Simulation summary

Formula	Symmetry	Case	Method	Remark	Fermi contact term of the ¹¹⁹Sn hyperfine interaction [MHz]	Anisotropic ¹¹⁹Sn hyperfine coupling constant b (A∥ = a + 2b) [MHz]
rutile SnO2	P42/mnm	Fe on Sn's site, charge 0, spin 2, about D2h symmetry, nucleus: Sn with 6 O at 2.05 to 2.11 Å, 3.16 Å from the atom with the most spin, mean of 2 alike	PBEsol on HSE06 geometries	the isotropic part lacks core polarization	-58.7	-3.10
α-quartz silicon dioxide	-	F on the O site neighboring Sn on the Si site, charge 0, spin 1/2, about C1 symmetry, nucleus: Sn with 3 O at 1.93 to 1.97 Å, part of the defect and with the most spin	r²SCAN on HSE06 geometries	the isotropic part lacks core polarization	-16339	-287
monoclinic ZrO2	P21/c	Sn on Zr's site, charge +1, spin 1/2, about C1 symmetry, nucleus: Sn with 7 O at 2.03 to 2.41 Å, part of the defect, 2.17 Å from the atom with the most spin	r²SCAN on HSE06 geometries	the isotropic part lacks core polarization	149	5.00
monoclinic IGZO	P2/m	Sn on the In site neighboring a Zn vacancy defect, Ga and Zn ordered in rows, charge 0, spin 1/2, on the In site with 6 O at a mean 2.19 Å, about C1 symmetry, nucleus: Sn with 6 O at 2.02 to 2.15 Å, part of the defect, 4.66 Å from the atom with the most spin	r²SCAN on HSE06 geometries	this charge is never the stable one; the isotropic part lacks core polarization	29.0	-0.64
diamond cubic Si	Fd-3m	Sn on Si's site next to a vacancy of Si, charge -1, spin 1/2, about C2h symmetry, nucleus: Sn with 6 Si at 2.81 to 2.84 Å, part of the defect, 2.84 Å from the atom with the most spin	r²SCAN on HSE06 geometries	sensitive to the k-mesh; rough, as it's sensitive to the k-mesh; the isotropic part lacks core polarization	222	-37.4
wurtzite gallium(III) nitride	-	Sn on the Ga site neighboring a Ga vacancy defect, charge -1, spin 1/2, about C1 symmetry, nucleus: Sn with 4 N at 1.96 to 2.11 Å, part of the defect, 4.63 Å from the atom with the most spin	PBEsol on HSE06 geometries	the isotropic part lacks core polarization	6.89	-0.30
baddeleyite-type hafnia	-	Sn on the Hf site neighboring an O vacancy defect, charge +1, spin 1/2, on the O site with 3 Hf at a mean 2.08 Å, about C1 symmetry, nucleus: Sn with 6 O at 2.07 to 2.33 Å, part of the defect and with the most spin	r²SCAN on HSE06 geometries	this charge is never the stable one; the isotropic part lacks core polarization	-12010	-172
zincite (zinc(II) oxide)	-	Sn on the Zn site neighboring a Zn vacancy defect, charge +2, spin 1, about Cs symmetry, nucleus: Sn with 5 O at 1.93 to 2.33 Å, part of the defect, 4.42 Å from the atom with the most spin	PBEsol on HSE06 geometries	the isotropic part lacks core polarization	12.0	-0.15
anatase titania	-	Sn on the Ti site, charge +1, spin 1/2, about C2v symmetry, nucleus: Sn with 6 O at 2.00 to 2.19 Å, part of the defect, 2.19 Å from the atom with the most spin	PBEsol on HSE06 geometries	the isotropic part lacks core polarization	157	4.37